formula & space group & case & functional & remark & result \\
\hline
VIrRh2 & P4/mmm & - & WC & - & density of states N(E) averaged over approximately E$_{F}$ ± 0.4 eV 0.704 states/eV per atom \\
CdMg$_{2}$S$_{2}$Se & R3m & at 8 GPa & HISS & without LO-TO splitting & highest Γ-point phonon frequency 401 cm⁻¹ \\
TaWNb & Amm2 & - & r2SCAN+SOC & - & E$_{f}$ -0.04 eV/atom \\
In$_{5}$Sb$_{3}$Te$_{3}$ & Pmm2 & - & PET-OMat-S (machine-learned potential) & - & VRH shear modulus G 10.83 GPa; VRH Young's modulus 27.87 GPa; Poisson's ratio (Hill) 0.286; longitudinal wave speed c$_{L}$ in a polycrystal 2.628 km/s; polycrystalline transverse sound velocity 1.438 km/s; elastic Debye temperature θ$_{D}$ 141.9 K \\